DFT results

At the HSE03 level, orthorhombic ZnPtZr (Cmcm) (remark: without LO-TO splitting) shows a top zone-centre optical mode of 217 cm⁻¹.
At the r2SCAN level, orthorhombic Pb2CaTe3 (Immm) shows an orientationally averaged effective hole mass (harmonic average) of 0.183 m₀.
According to OFR2, monoclinic ordered Cs1.5Rb0.5AuP (Pm) has a theoretical band gap of 0.79 eV.
At the r2SCAN level, orthorhombic ordered Zn0.75Hg0.25S (Cmmm) shows a D(E) averaged from about 0.2 eV below to about 0.2 eV above E_F of 0.076 states/eV per atom.
According to DSH, PbCu2SiSe2Te2 (C2) has a theoretical lowest direct bandgap of 1.770 eV.
At the TPSS level, elemental silicon-III (+3% axial strain in the [001] direction) shows a total energy per atom referenced to zero strain of 8.456 meV per atom and a uniaxial normal stress (compression negative) of 4.958 GPa.
According to r2SCAN, tetragonal In2AgAsS2 (I-4m2) (pressure: 1 GPa) (remark: without LO-TO splitting) has a top zone-centre optical mode of 301 cm⁻¹.
At the HSE06 level, monoclinic Al2Te3Se2 (Cm) shows a theoretical band gap of 1.69 eV.
At the PBEsol level, VMo (Cmmm) shows a D(E) averaged from about 0.4 eV below to about 0.4 eV above E_F of 0.904 states/eV per atom.
At the HSE06 level, monoclinic B3AlN3As (Pm) shows an E_f of -0.53 eV/atom.
According to rVV10, monoclinic ordered Al0.75Ga0.25Te0.5Se0.25S0.25 (Cm) has an average volume per atom of 28.3 A^3/atom.
According to MS0, monoclinic CsH2PO3S (Cm) has a m_e* of 0.44 m₀.
At the r2SCAN level, monoclinic SnCdAg2STe3 (Cm) (-3% axial strain in the [010] direction) shows an a-axis length of 8.784 Å, a length of lattice vector b of 8.701 Å, a c of 7.796 Å, a calculated density of 5.767 g/cc, an average nearest-neighbor distance ⟨d_NN⟩ of 2.613 Å and a d_min(S–first shell) of 2.466 Å.
According to LC-ωPBE, Cu2GaBS4 (I-4) (+4.5% uniaxial strain along [100], other dimensions held) has a theoretical lowest direct bandgap of 7.808 eV, a total energy per atom referenced to zero strain of 15.05 meV per atom and a uniaxial normal stress (compression negative) of 6.536 GPa.
According to r2SCAN, tetragonal Ga2GeSe (I-42d) (lattice fixed to that of Ga2GeS) has an average nearest-neighbor distance ⟨d_NN⟩ of 2.399 Å and an average Se-site bond length (4 nearest neighbors) of 2.494 Å.
At the MS1 level, RbClF2 (R-3m) shows a m_e* of 1.36 m₀.
At the PET-OMat-S (machine-learned potential) level, orthorhombic AlYB (Cmcm) shows an average volume per atom of 17.6 A^3/atom.
At the HISS+SOC level, Ti4GaGe (P4/mmm) (on the lattice of V4GaGe) shows a D(E) averaged from about 0.2 eV below to about 0.2 eV above E_F of 0.272 states/eV per atom.
At the PBEsol level, tetragonal NiMnFe (I4mm) (remark: doubtful; without LO-TO splitting) shows a top zone-centre optical mode of 283 cm⁻¹.
At the HSE06 level, tetragonal Cu2SrSiS4 (I-42m) shows a wavenumber of the lowest-lying optical phonon at the Brillouin zone centre (negative if imaginary) of 56.16 cm⁻¹.
At the r2SCAN+SOC level, monoclinic HgPdTl2F6 (C2/m) shows a theoretical band gap of 1.65 eV.
According to PBEsol, triclinic AlGaHgTeS2Se (P1) has a longitudinal sound velocity v_l (polycrystalline) of 3.495 km s⁻¹, a v_t (polycrystal) of 1.955 km s⁻¹ and a θ_D from the mean sound velocity of 220.7 K.
According to PET-OMat-S+D3(BJ) (machine-learned potential), orthorhombic ordered LuSBr0.5I0.5 (Pmm2) has an E_f of -2.10 eV/atom.
According to AM05, cubic Ag2LiSi (Fm-3m) (remark: without LO-TO splitting) has a top zone-centre optical mode of 363 cm⁻¹.
According to r2SCAN, LaYMn2Fe2P4 (C222) has a calculated density of 6.375 g/cc, an average nearest-neighbor distance ⟨d_NN⟩ of 2.374 Å, an a-axis length of 5.479 Å, a length of lattice vector b of 9.940 Å, a c of 5.483 Å and an average Fe-site bond length (4 nearest neighbors) of 2.196 Å.
At the PET-OMat-S (machine-learned potential) level, hexagonal GaHf2N (P63/mmc) shows a wavenumber of the lowest-lying optical phonon at the Brillouin zone centre (negative if imaginary) of 55.28 cm⁻¹.
At the BEEF-vdW level, tetragonal ordered CaCdSi0.75Ge0.25 (I4mm) (remark: doubtful) shows a D(E) averaged from about 0.4 eV below to about 0.4 eV above E_F of 0.225 states/eV per atom.
According to PET-OMAD-S (machine-learned potential), orthorhombic Pd2LaAs2 (Fmmm) has an arithmetic mean of the Voigt and Reuss shear moduli of 32.33 GPa, an E_VRH of 88.17 GPa, a max. Γ phonon freq. (computed cell) of 238.1 cm⁻¹, a Voigt-Reuss-Hill Poisson ratio ν_VRH of 0.363, a longitudinal sound velocity v_l (polycrystalline) of 4.155 km s⁻¹ and a v_t (polycrystal) of 1.924 km s⁻¹.
According to r2SCAN+SOC, orthorhombic PdZr2Si2 (Immm) has a D(E) averaged from about 0.2 eV below to about 0.2 eV above E_F of 0.570 states/eV per atom.
At the HSE06 level, Ga2PAs (P3m1) shows a wavenumber of the lowest-lying optical phonon at the Brillouin zone centre (negative if imaginary) of 43.53 cm⁻¹.
At the HSE06 level, tetragonal Al4Rh3Ru (P4/mmm) shows a compression modulus of 219 GPa.
According to PBEsol, rhombohedral Mg2CaP2O8 (R-3) has a m_e* of 0.43 m₀.